DFT results

SevenNet-l3i5 (machine-learned potential) gives TiSiC2 (P3m1) a bulk modulus of 180 GPa.